rev-vdW-DF2//r²SCAN+rVV10 predicts that the reaction [C6H5N]H* + Hf(NMe2)4 → [C6H5N]Hf(NMe2)3* + HNMe2 (Hf(NMe2)4 = tetrakis(dimethylamido)hafnium) at a full inhibitor layer of aniline (bound by aniline → C6H6N* + H*; 1.7 per nm²), less one molecule per cell, on clean a-HfO2 surface (supercell area of 1.19 nm²) (remark: not checked against measurements; one patch of a glass that a learned potential made; the reference layer relaxed to a lower form) has an energy of the transition state with respect to the separated reactants of -1.40 eV, a ΔE‡ (from the adsorbed state) of 1.16 eV, a final-state energy with products adsorbed, relative to reactants at infinite separation of -2.23 eV and a reaction energy to the fully separated products, referenced to the separated reactants of -1.63 eV.